At the r2SCAN+rVV10 level, acetic acid adsorbed on Ir(111), with a quarter layer of O in fcc hollows (2×2) (coverage 0.98 per nm², intact) (remark: at best metastable, as a reacted form is lower in r2SCAN+rVV10) shows a shortest interfacial O-Ir bond, adsorbate O to substrate Ir of 2.12 Å, a r_min(H···O), hydrogen bond O–H···O with adsorbate as H donor of 1.58 Å, a largest Δr(C–O) upon adsorption of -0.057 Å, a largest Δr(O–H) upon adsorption of 0.037 Å and a largest change in C-C bond length on adsorption of -0.005 Å.